DFT results

Within HSE06 hybrid DFT, Nb2VIr (Ama2) is found to have a longitudinal sound speed in the polycrystalline material of 6.070 km/s, a S-wave velocity of the polycrystalline material of 3.333 km/s and an elastic Debye temperature θ_D of 441.5 K.
Li1 Ni4 Sb1 (F-43m) was studied in PET-OMat-S (machine-learned potential), where its longitudinal sound speed in the polycrystalline material equals 5.026 km/s, its S-wave velocity of the polycrystalline material equals 2.510 km/s and its elastic Debye temperature θ_D equals 356.6 K.
Fe2 Ir3 Rh1 Ta2 (Fmmm) was studied in DFT (PBEsol), where its longitudinal sound speed in the polycrystalline material equals 5.434 km/s, its S-wave velocity of the polycrystalline material equals 3.126 km/s and its elastic Debye temperature θ_D equals 430.9 K.
Within MACE-MPA-0 (machine-learned potential), Au4 In1 La1 (F-43m) is found to have a longitudinal sound speed in the polycrystalline material of 2.761 km/s, a S-wave velocity of the polycrystalline material of 1.017 km/s and an elastic Debye temperature θ_D of 123.3 K.